Simulation summary

Formula, Symmetry, Case, Theory, Remark, Result
Ti3Hf3C2N4, "P3m1, trigonal", "substitutional W impurity at the Hf site (site 3 of 3), 1 out of 12", GGA-PBEsol, -, substitution energy 2.40 eV
Cd3Pb4S5Te2, "P1, triclinic", "neutral Pb vacancy (site 2 of 4), 28-atom host supercell, chemical potentials taken from the elemental phases", GGA-PBEsol, -, formation energy 1.69 eV
Mg6In8Ga, R-3, -, GGA-PBEsol, -, formation energy -0.03 eV per atom
Al3CuY3, "P-1, triclinic", "substitutional Si impurity at the Al site (next to 2 Al), 1 out of 12", HSE, -, density of states within about 0.4 eV of the Fermi level 0.564 states/eV per atom
Zn2IrMg, "I4/mmm, tetragonal", -, r²SCAN+SOC, doubtful: it includes the strain energy of another functional's geometry, formation energy -0.32 eV per atom
MnB, Cmcm, "(001) surface, 8.8 Å film", r²SCAN+rVV10, -, density of states within about 0.2 eV of the Fermi level 0.336 states/eV per atom; spin polarisation near the Fermi level -4.86 %; largest spin moment on one atom 3.120 μB
AlTi4SiN2(11-20) surface, "P-6m2, hexagonal", t_film = 4.4 Å, LDA, -, work function 3.55 eV
Al6Zn2Ag3, "R-3m, rhombohedral", -, r²SCAN, -, lattice constant a 2.893 Å; lattice constant c 73.05 Å
B2 ruthenium monosilicide, -, "substitutional vanadium impurity at the Ru site, 1 out of 16", BEEF-vdW, doubtful: it includes the strain energy of another functional's geometry, substitution energy 1.17 eV
Ni3PtFe4, "R3m, rhombohedral", -, r²SCAN, -, magnetic moment 1.77 μB per atom
copper trifluoride (CuF3), "P6322, hexagonal", "substitutional Cd impurity at the Cu site, 1 out of 6", r²SCAN, doubtful, net spin moment of the cell 1 μB; largest spin moment on one atom 1.127 μB
Au2AgZn4, R-3m, "(0001) surface, 6.9 Å film", HSE, doubtful: it includes the strain energy of another functional's geometry, surface energy 0.94 J/m²
PbCl2-type europous chloride(0 1 0) surface, -, t_film = 8.8 Å, HSE, -, calculated band gap 3.50 eV
CuCo3Mg2O6, "Pm, monoclinic", -, r²SCAN, not the ground state, volume 9.5 Å³ per atom
Ni3AlTe4, I-42m, -, r²SCAN, -, volume 24.4 Å³ per atom
Au2Sc2Ba2Te5Se, "Pm, monoclinic", -, HSE, -, energy of mixing from BaScAuTe3 and BaScAuSe3 in the P21/m structure 5.043 meV/atom
Sc5TeSe5, "P-1, triclinic", "neutral antisite Sc on the Se sublattice (site 1 of 3), 33-atom host supercell", r²SCAN, -, mean outward shift of the defect site's first shell of neighbours 0.142 Å; largest shift of a host atom 0.183 Å
Zn2Cd3Se2Te3, "Imm2, orthorhombic", -, r²SCAN+rVV10, -, formation energy -0.59 eV per atom
InAgPdHf, "F-43m, cubic", "substitutional Si impurity at the In site, 1 out of 8", HSE, -, substitution energy 0.53 eV
Cu4Pt3, "C2/m, monoclinic", -, EAM (force field), -, bulk modulus 171 GPa
stannite-type copper zinc tin sulphide, -, "substitutional Lu impurity at the Sn site, 1 out of 4", optB88-vdW, doubtful: it includes the strain energy of another functional's geometry, substitution energy -3.20 eV
SnNiCoZr(1 1 0) surface, "F-43m, cubic", t_film = 6.6 Å, LDA, doubtful: it includes the strain energy of another functional's geometry, surface energy 1.77 J/m²
Pt4S2Se3Te3, P1, "neutral Te-on-Pt antisite (next to 2 S and 4 Te), 24-atom cell", HSE06+D3(BJ), -, density of states within about 0.4 eV of the Fermi level 0.184 states/eV per atom
PtSeTe, "C2/m, monoclinic", "neutral interstitial H atom, 36-atom host supercell", TM, -, density of states within about 0.4 eV of the Fermi level 0.344 states/eV per atom
Mo2WS5Te, "P3m1, trigonal", "substitutional Sb impurity at the Te site, 1 out of 7", vdW-DF2, "doubtful: the moment doesn't fit the electron count, so bands are partly filled on this k-mesh", net spin moment of the cell 0.554 μB; largest spin moment on one atom 0.065 μB
AlPtY2(1 1 0) surface, "P4/mmm, tetragonal", t_film = 10.0 Å, r²SCAN, -, density of states within about 0.2 eV of the Fermi level 0.582 states/eV per atom
chalcopyrite zinc silicon diphosphide, -, "substitutional Pb impurity at the Zn site, 1 out of 8", optB88-vdW, doubtful, net spin moment of the cell 0.231 μB; largest spin moment on one atom 0.037 μB
WCuAl, P3112, "(11-20) surface, 8.8 Å film", HISS, -, density of states within about 0.2 eV of the Fermi level 0.443 states/eV per atom
Sn2TlBr5, "Fmmm, orthorhombic", "substitutional Sb impurity at the Sn site, 1 out of 8", HSE, -, calculated widest gap near the Fermi level 2.084 eV; calculated gap between filled and empty levels 0.000 eV
Pd7Sc3(1 0 0) surface, "C2/m, monoclinic", t_film = 14.1 Å, HSE12s, -, work function 3.67 eV
ordered Hg0.4Zn0.6S(1 0 0) surface, "Imm2, orthorhombic", t_film = 7.8 Å, HISS+SOC, -, calculated smallest direct gap 2.964 eV
VWO4(0 1 0) surface, "Pbcn, orthorhombic", t_film = 11.0 Å, r²SCAN, not the ground state, surface energy 1.44 J/m²